Formula  Symmetry  Case  Functional  Remark  Result
MgCd4Zn3O8  No. 6  ε_[001] = -2.4%, uniaxial  revTPSS  doubtful: the gap is so narrow that the bands may be inverted  reciprocal of the direction-averaged inverse hole effective mass 0.225 m_e
TaNbO5  Pm  +2% uniaxial strain along [001]  LDA  -  reciprocal of the direction-averaged inverse hole effective mass 1.873 m_e; strain energy Es 0.880 meV atom⁻¹; applied uniaxial stress (σ > 0 for tension) 1.258 GPa
MoSSe  No. 8  biaxially strained by +1% in the (100) plane  vdW-DF2  -  reciprocal of the direction-averaged inverse hole effective mass 0.795 m_e
KCu3O2  No. 166  external pressure of 2.5 GPa  r²SCAN+D3(BJ)  -  reciprocal of the direction-averaged inverse hole effective mass 2.857 m_e
NaLaSn2O6  No. 123  -  PBEsol  doubtful  reciprocal of the direction-averaged inverse hole effective mass 1.971 m_e
Al2CS  No. 160  biaxially strained by -2.4% in the (0001) plane  PBE+D3  doubtful  reciprocal of the direction-averaged inverse hole effective mass 0.503 m_e
Hf2ZrTiSe8  I-4  -  PBE+U  -  reciprocal of the direction-averaged inverse hole effective mass 0.409 m_e
InGaAlN3  No. 8  -  RPBE  -  reciprocal of the direction-averaged inverse hole effective mass 0.485 m_e
Mo2S3Se  No. 164  -  GLLB-SC  -  reciprocal of the direction-averaged inverse hole effective mass 0.869 m_e
AlGa3B4N4P4  No. 187  -  PBE+D3  doubtful: the gap is so narrow that the bands may be inverted  reciprocal of the direction-averaged inverse hole effective mass 0.227 m_e
YSc2InN4  No. 25  biaxially strained by +1% in the (001) plane  PBEsol  -  reciprocal of the direction-averaged inverse hole effective mass 0.372 m_e; strain energy Es 2.931 meV atom⁻¹; avg. in-plane stress (+ = tension) 3.971 GPa
W3MoS6Se2  No. 156  ε_[11-20] = -1.5%, uniaxial  GFN1-xTB (tight binding)  -  reciprocal of the direction-averaged inverse hole effective mass 0.757 m_e; strain energy Es 2.309 meV atom⁻¹; applied uniaxial stress (σ > 0 for tension) -2.875 GPa